Computed values

We ran MACE-MPA-0 (machine-learned potential) on P incorporated on the Sn sublattice (PSn) in O4Sn2Ti in P42/mbc (1 in 8) and found that its substitution energy E_sub is -0.09 eV. We ran HISS on the (100) surface of Ni3Sr2 in Immm (4.2 Å film) and found that its average DOS within approximately ±0.2 eV of the Fermi level is 0.762 states/eV per atom. We ran DFT (PBEsol) on the (11-20) surface of AgCuZn2 in R-3m (6.9 Å film) and found that its E_vac − E_F is 4.34 eV. We ran PET-OMat-S (machine-learned potential) on HfN4Sc4 in I4/m and found that its polycrystalline shear modulus in the Voigt-Reuss-Hill approximation is 118.8 GPa, its polycrystalline Young's modulus (Hill) is 286.7 GPa, its elastic stiffness c11 is 323.1 GPa, its elastic stiffness c12 is 71.12 GPa, its elastic stiffness c13 is 95.31 GPa and its elastic stiffness c33 is 296.7 GPa. We ran DFT (r2SCAN) on the (001) surface of CdNaS3Sb in C2/c (16.5 Å film) and found that its surface energy γ is 0.13 J/m^2. When the (100) surface of Ir2P2Y in P4/nmm (4.1 Å film) is calculated with hybrid DFT (HSE06) (remark: doubtful: it includes the strain energy of another functional's geometry), the surface energy γ is 1.54 J/m^2. When the (101) surface of CuSr2 in I4/mcm (5.1 Å film) is calculated with DFT (PBEsol), the computed electronic band gap is 0.00 eV. We ran hybrid DFT (HSE06) on F substituting for O in Cs2Rb2OBr2 in I4/mmm (1 in 5) and found that its computed largest gap near E_F is 2.042 eV and its computed gap between the highest occupied and lowest unoccupied levels is 0.000 eV. We ran HSE12s on neutral O in an interstitial position (O_i) in Pb2S2SeSn in Pm (24-atom cell) and found that its computed largest gap near E_F is 0.824 eV and its computed gap between the highest occupied and lowest unoccupied levels is 0.824 eV. We ran hybrid DFT (HSE06) on a neutral Al vacancy (VAl) (site 1 of 2) in Al4GeN6Zn in Cm (36-atom cell) and found that its computed largest gap near E_F is 1.959 eV, its computed gap between the highest occupied and lowest unoccupied levels is 0.332 eV, its total spin magnetic moment of the cell is 3 μ_B and its maximum spin magnetic moment on a single atom is 0.626 μ_B. We ran DFT (PBEsol) on the (10-10) surface of GeHf3Si2Ti3 in P-62m (12.1 Å film) and found that its surface energy γ is 2.64 J/m^2. When the (010) surface of As4CuGe3 in Pmn21 (13.3 Å film) is calculated with DFT (r2SCAN), the computed electronic band gap is 0.00 eV. We ran BLYP on the (10-10) surface of Y4AuCu2Zn in R-3m (5.7 Å film) and found that its average DOS within approximately ±0.2 eV of the Fermi level is 0.854 states/eV per atom. We ran DFT (r2SCAN) on Co6GeNb4Si in P-6m2 and found that its ΔH_f is -0.30 eV per atom. We ran rev-vdW-DF2 on a neutral Sn antisite on the Se site (SnSe) in Janus SSeSn (27-atom cell, from the pure elements) (remark: doubtful) and found that its E_form is 0.92 eV. When the (110) surface of CoMoNb2 in P4/mmm (8.9 Å film) is calculated with SCAN+rVV10 (remark: doubtful: it includes the strain energy of another functional's geometry), the surface energy γ is 2.85 J/m^2. When the (10-10) surface of BaPd2Au in R-3m (4.0 Å film) is calculated with MS-B86bl, the average DOS within approximately ±0.2 eV of the Fermi level is 0.456 states/eV per atom. When Nb4S5Se3 in Cm is calculated with r2SCAN-L, the average DOS within approximately ±0.4 eV of the Fermi level is 0.547 states/eV per atom. We ran EAM (force field) on the (110) surface of Pd4Ti in I4/m (4.4 Å film) and found that its surface energy γ is 1.77 J/m^2. We ran r2SCAN+D3(BJ) on Cl substituting for S (site 7 of 8) in MgZn3S4 in P3m1 (1 in 24) (remark: doubtful) and found that its total spin magnetic moment of the cell is 0.000 μ_B and its maximum spin magnetic moment on a single atom is 0.000 μ_B. We ran PET-MAD-S 1.6 (machine-learned potential) on Cu4GaY5 in P4/mmm and found that its ΔH_f is -0.32 eV per atom. We ran optB88-vdW on the (110) surface of CuGeSr in I41md (12.1 Å film) and found that its average DOS within approximately ±0.2 eV of the Fermi level is 0.618 states/eV per atom. When Na substituting for Ge in stannite Cu2HgGeS4 in I-42m (1 in 4) is calculated with DFT (PBEsol), the computed gap between the highest occupied and lowest unoccupied levels is 0.000 eV. When Sn incorporated on the Sb sublattice (SnSb) (site 1 of 3) in As4Ga7Sb3 in P1 (1 in 6) is calculated with PET-MAD-S 1.6 (machine-learned potential), the substitution energy E_sub is 0.92 eV.